HSE06 predicts that AsGaO2S in P4mm has a heat of formation of -0.9 eV atom⁻¹.
HSE06 gives Mg3La4Ge in P4/mmm (remark: doubtful: it includes the strain energy of another functional's geometry) a heat of formation of -0.3 eV atom⁻¹.
r2SCAN predicts that Ti4CdAu in Pmmn (remark: doubtful: it relaxed to a cell whose proportions differ from the given one's by over 8%) has a heat of formation of -0.2 eV atom⁻¹.
PBEsol predicts that Re3Pb in P4mm has a heat of formation of 1.0 eV atom⁻¹.
MACE-MPA-0+D3(BJ) (machine-learned potential) gives Sb2OS2 in C2/m a heat of formation of -0.8 eV atom⁻¹.
MACE-MPA-0 (machine-learned potential) gives Nb2ZnAl3 in R-3m a heat of formation of -0.3 eV atom⁻¹.
RPA@r2SCAN gives LiScRhPt in F-43m a heat of formation of -0.8 eV atom⁻¹.
MS-B86bl predicts that Cu3GaS6 in Cmmm (remark: doubtful: it relaxed to a cell whose proportions differ from the given one's by over 8%) has a heat of formation of 0.1 eV atom⁻¹.
r2SCAN gives CrRh4CoAl2 in P4/mmm a heat of formation of -0.6 eV atom⁻¹.
OFR2 gives Hf4InC3 in P6_3/mmc (remark: doubtful: it includes the strain energy of another functional's geometry) a heat of formation of -1.0 eV atom⁻¹.
WC predicts that TaNbW2Co8 in P3m1 (remark: doubtful: it includes the strain energy of another functional's geometry) has a heat of formation of -0.1 eV atom⁻¹.
LDA predicts that Mg2CaBN3 in P6_3/mmc (remark: doubtful: it includes the strain energy of another functional's geometry) has a heat of formation of -1.1 eV atom⁻¹.
r2SCAN+D3(BJ) predicts that AsCl5 in P6_3/mmc has a heat of formation of -0.6 eV atom⁻¹.
r2SCAN+rVV10 gives InB4N2P3 in R3m a heat of formation of -0.2 eV atom⁻¹.
HSE06 predicts that BaCuZnAl in R3m (remark: doubtful: it includes the strain energy of another functional's geometry) has a heat of formation of -0.2 eV atom⁻¹.
MACE-MPA-0+D3(BJ) (machine-learned potential) predicts that CuBiO2 in P2_1/m has a heat of formation of -1.0 eV atom⁻¹.
SCAN gives LaTlInYSe4 in P2/m (remark: doubtful: it includes the strain energy of another functional's geometry) a heat of formation of -1.5 eV atom⁻¹.
SCAN gives Al4N3P in Cm (remark: doubtful: it includes the strain energy of another functional's geometry) a heat of formation of -1.2 eV atom⁻¹.
PBEsol predicts that Sn6BiAs in R3m has a heat of formation of 0.0 eV atom⁻¹.
SevenNet-0 (machine-learned potential) gives Mg2ZnCdO4 in P-1 a heat of formation of -1.9 eV atom⁻¹.
vdW-DF2 predicts that In2Ga3Sb5 in Cm has a heat of formation of -0.2 eV atom⁻¹.
MACE-MPA-0 (machine-learned potential) gives MnCu3Zn4 in P4/mmm a heat of formation of -0.1 eV atom⁻¹.
SevenNet-0 (machine-learned potential) gives CoRuAl6 in R3m a heat of formation of -0.1 eV atom⁻¹.
SevenNet-0 (machine-learned potential) gives LaRu12B6 in R-3m a heat of formation of -0.3 eV atom⁻¹.
PBEsol gives Pd5Ge in C2/m a heat of formation of -0.3 eV atom⁻¹.
WC gives tetragonal BaCoS2 (remark: doubtful: it includes the strain energy of another functional's geometry) a heat of formation of -1.3 eV atom⁻¹.
PBEsol predicts that Sc3BiN2 in P6_3/mmc has a heat of formation of -1.6 eV atom⁻¹.
HSE06 predicts that SnSTe in P2/m (remark: doubtful: it includes the strain energy of another functional's geometry) has a heat of formation of -0.2 eV atom⁻¹.
PBEsol predicts that Ti9Al3CN2 in P-3m1 has a heat of formation of -0.9 eV atom⁻¹.
r2SCAN predicts that CaAs2O4 in I4/mmm (remark: doubtful: two programs disagree under PBEsol) has a heat of formation of -1.7 eV atom⁻¹.
PET-MAD-S 1.6+D3(BJ) (machine-learned potential) gives Ca2Al2Te5 in P-3m1 a heat of formation of -1.1 eV atom⁻¹.
PBEsol gives MgHg2ZnTe4 in R3m (R3m order with 10% unlike pairs) a heat of formation of -0.4 eV atom⁻¹.